Within CCSD(T)//ωB97X-D3(BJ), the gas-phase dissociation CH2FCHF → CH2FCH + F (parent molecule: 1,2-difluoroethyl radical) (remark: not checked against measurements; a ground state's spin is unsure) is found to have a BDE at 0 K of 5.16 eV.
the splitting of a free ReO2Cl molecule into neutral ReOCl and O fragments was studied in B2GP-PLYP-D3(BJ)//ωB97X-D3(BJ) (remark: not checked against measurements), where its BDE at 0 K equals 7.02 eV.
the splitting of a free RuO2H2 molecule into neutral RuO2H and H fragments was studied in PBE0-D3(BJ)//ωB97X-D3(BJ) (remark: not checked against measurements), where its BDE at 0 K equals 2.89 eV.
the gas-phase dissociation TiF2(NMe2) → TiF(NMe2) + F was studied in PBE0-D3(BJ)//ωB97X-D3(BJ) (remark: not checked against measurements), where its BDE at 0 K equals 6.41 eV.
Within r²SCAN-D4//ωB97X-D3(BJ), Co(CO)(NO)(PH3) → Co(CO)(NO) + PH3 (gas phase) (remark: not checked against measurements) is found to have a BDE at 0 K of 1.44 eV.
the splitting of a free MnOBr2 molecule into neutral MnBr2 and O fragments was studied in r²SCAN-D4//ωB97X-D3(BJ) (remark: not checked against measurements), where its BDE at 0 K equals 3.31 eV.
Within r²SCAN-D4//ωB97X-D3(BJ), the gas-phase dissociation TiCp(NH2)2 → TiCp(NH2) + NH2 (remark: not checked against measurements) is found to have a BDE at 0 K of 3.82 eV.
Within r²SCAN-D4//ωB97X-D3(BJ), the gas-phase dissociation ReO2Cl → ReO2 + Cl (remark: not checked against measurements) is found to have a BDE at 0 K of 4.80 eV.
the gas-phase dissociation nPrCHO → CH2CHO + C2H5 (parent molecule: butanal) was studied in CCSD(T)//ωB97X-D3(BJ) (remark: not checked against measurements), where its BDE at 0 K equals 3.49 eV.
the gas-phase dissociation Si(OH)4 → Si(OH)3 + OH was studied in PBE0-D3(BJ)//ωB97X-D3(BJ) (remark: not checked against measurements), where its BDE at 0 K equals 5.62 eV.
the splitting of a free GeHBr molecule into neutral GeH and Br fragments was studied in r²SCAN-D4//ωB97X-D3(BJ) (remark: not checked against measurements), where its BDE at 0 K equals 3.54 eV.
the splitting of a free TiCl4(AsH3) molecule into neutral TiCl3(AsH3) and Cl fragments was studied in r²SCAN-D4//ωB97X-D3(BJ) (remark: not checked against measurements), where its BDE at 0 K equals 3.70 eV.
Within CCSD(T)//ωB97X-D3(BJ), the splitting of a free CoI(CO)2 molecule into neutral Co(CO)2 and I fragments (remark: not checked against measurements) is found to have a BDE at 0 K of 2.50 eV.
the splitting of a free IrOBr3 molecule into neutral IrOBr2 and Br fragments was studied in PBE0-D3(BJ)//ωB97X-D3(BJ) (remark: not checked against measurements), where its BDE at 0 K equals 1.79 eV.
Within B2GP-PLYP-D3(BJ)//ωB97X-D3(BJ), CHF2CN → CHF2 + CN (gas phase) (parent molecule: difluoroacetonitrile) (remark: not checked against measurements) is found to have a BDE at 0 K of 4.90 eV.
Within ωB97M-V//ωB97X-D3(BJ), the gas-phase dissociation Hf(EtCp)(NMe2)2 → Hf(EtCp)(NMe2) + NMe2 (remark: not checked against measurements; spin-contaminated) is found to have a BDE at 0 K of 3.91 eV.